First-principles data

DFT-PBEsol predicts that Be3HgTe2S2 (Cmm2) (remark: doubtful) has a direction-averaged optical dielectric constant of 8.397 and a polarization-averaged long-wavelength refractive index of 2.898. DFT-r2SCAN gives Co8B3C (C2/m, monoclinic) (remark: doubtful: the cell's symmetry or starting geometry may have kept it from a lower structure) a formation energy per atom of 0.14 eV atom⁻¹. MACE-MPA-0 (machine-learned potential) gives caesium hexachloroosmate (Cs2OsCl6) (Fm-3m, cubic) a formation energy per atom of -1.35 eV atom⁻¹. DFT-HSE06 gives a neutral P-on-Ga antisite defect (P(Ga)) (site 2 of 5) in In3Ga5P7As (Cm, monoclinic) (32-atom supercell, elemental reference states) (remark: doubtful: it includes the strain energy of another functional's geometry) a formation enthalpy of 2.81 eV. OFR2 gives a neutral H interstitial in CuInGa4Se8 (P-42m) (28-atom cell) a computed maximum bandgap in the neighbourhood of the Fermi energy of 0.364 eV and a computed gap between the highest occupied and lowest unoccupied levels of 0.000 eV. HISS predicts that potassium on the rubidium site in RbGaCr2O8 (C2/m) (1 in 4) has a computed maximum bandgap in the neighbourhood of the Fermi energy of 4.377 eV and a computed gap between the highest occupied and lowest unoccupied levels of 4.377 eV. DFT-PBEsol gives ZrPtZn2 (F-43m, cubic) an electronic DOS in a window of about ±0.2 eV centered on the Fermi energy of 0.405 states/eV per atom, a mean Fermi speed of 3.511 10⁵ m/s, a shear modulus (VRH average) of 28.35 GPa, a Hill-averaged Young's modulus of 80.11 GPa, a c11 of 165.1 GPa and a c12 of 147.2 GPa. DFT (LDA) gives a neutral In vacancy (site 4 of 5) in In5AlN5As (P3m1) (36-atom cell) (remark: doubtful: the moment doesn't fit the electron count, so bands are partly filled on this k-mesh) a total magnetic moment per cell of 0.520 μB and a highest spin magnetic moment among all atomic sites of 0.058 μB. SCAN+rVV10 predicts that the (010) surface of SrPb4Se5 (Immm) (12.2 Å film) has an electron affinity (EA) of 3.22 eV. DFT-PBEsol predicts that the (110) surface plane of CaIn2SnBi2 (Pmc21, orthorhombic) (12.7 Å slab) has an electronic DOS in a window of about ±0.2 eV centered on the Fermi energy of 0.354 states/eV per atom. DFT-r2SCAN gives a Zn substitutional on Cu (Zn(Cu)) in Rh2CuAl (Fm-3m, cubic) (sublattice concentration 1/8) a ΔE_sub of -1.21 eV. DFT-r2SCAN predicts that Ba2Cd2Se3SO16 (P1, triclinic) (remark: doubtful) has a hole eff. mass (directional harmonic avg.) of 3.724 m₀. DFT-r2SCAN gives a Pd substitutional on Co (Pd(Co)) in TiCoNiZn (F-43m, cubic) (sublattice concentration 1/8) (remark: doubtful) a total magnetic moment per cell of 8.934 μB and a highest spin magnetic moment among all atomic sites of 1.389 μB. DFT-r2SCAN gives In substituting for Ge in Mg2YCu2Ge2 (R-3m) (1 in 8) an electronic DOS in a window of about ±0.4 eV centered on the Fermi energy of 0.217 states/eV per atom. DFT-HSE06 gives KNaPuCl6 (Cm) a computed E_g of 3.20 eV. DFT (LDA) predicts that the (110) surface plane of CsCl-type LaTl (13.9 Å slab) (remark: doubtful: it includes the strain energy of another functional's geometry) has a specific surface energy of 0.92 J/m^2. DFT-r2SCAN predicts that Ti3Ru2 (P4/mmm, tetragonal) has a cell length a of 3.064 Å and a lattice constant c of 15.90 Å. DFT-r2SCAN gives a C substitutional on Si (C(Si)) (site 5 of 7) in Sn4Ge5Si7 (P3m1, trigonal) (sublattice concentration 1/21) a cell length a of 4.051 Å, a lattice constant c of 26.88 Å, a mean distance between the dopant and its 4 nearest neighbours of 2.129 Å and a ΔV_atom/V_atom of -2.048 %. HSE12s gives the (0001) surface of Ag2ZrCl6 (R-3) (5.8 Å film) an ionisation energy of 8.32 eV. DFT-r2SCAN predicts that the (001) surface plane of cubic zirconium nitride (6.8 Å slab) has a mean nearest-neighbour (NN) spacing of 2.230 Å, a height difference between the highest and lowest nuclei in the film of 4.743 Å and a smallest interatomic separation of 2.160 Å. DSH gives a neutral N vacancy defect (Vac(N)) (4-fold site) in Li4Sr3Ge2N6 (C2/m, monoclinic) (45 atoms per supercell) a computed maximum bandgap in the neighbourhood of the Fermi energy of 2.083 eV, a computed gap between the highest occupied and lowest unoccupied levels of 1.335 eV and a total magnetic moment per cell of 1 μB. optB88-vdW gives La4HfAs5 (I4, tetragonal) an electronic DOS in a window of about ±0.2 eV centered on the Fermi energy of 0.239 states/eV per atom. DFT-HSE06 predicts that the (010) surface plane of CuHgInTe3 (Cm, monoclinic) (6.7 Å slab) has an electron affinity (EA) of 3.81 eV. rev-vdW-DF2 predicts that the (110) surface plane of Ta8Ru (I4/mmm, tetragonal) (13.8 Å slab) has an electronic DOS in a window of about ±0.2 eV centered on the Fermi energy of 1.049 states/eV per atom. DFT-r2SCAN predicts that the (110) surface plane of Nb5Mo3 (P4/mmm, tetragonal) (6.8 Å slab) has a specific surface energy of 2.65 J/m^2. PET-MAD-S 1.6+D3(BJ) (machine-learned potential) predicts that a Pb substitutional on Ga (Pb(Ga)) in chalcopyrite copper gallium telluride (I-42d, tetragonal) (sublattice concentration 1/8) has a ΔE_sub of 1.16 eV. rev-vdW-DF2 predicts that bismuth on the iridium site in IrAl3 (P6_3/mmc) (5.56% Bi) has an electronic DOS in a window of about ±0.4 eV centered on the Fermi energy of 0.245 states/eV per atom. DFT-PBEsol predicts that a neutral Pt-on-Pd antisite in FePtPdNi (I-4m2) (32-atom cell, from the pure elements) has a formation enthalpy of -0.28 eV. PBEsol+D3 predicts that a 2D slab of InAlCl6 (C2, monoclinic) (2L) has an electron affinity (EA) of 3.87 eV. r2SCAN+rVV10 gives Pb2Sn2Se2STe (Amm2, orthorhombic) a formation energy per atom of -0.52 eV atom⁻¹. DFT-r2SCAN predicts that YZn2Al2 (I4/mmm, tetragonal) has a cell length a of 4.079 Å and a lattice constant c of 10.91 Å. TM gives a neutral Ti-on-Hf antisite defect (Ti(Hf)) (next to 2 C and 4 N) in Hf3TiC2N2 (P4/mmm, tetragonal) (32 atoms per supercell) an electronic DOS in a window of about ±0.4 eV centered on the Fermi energy of 0.289 states/eV per atom.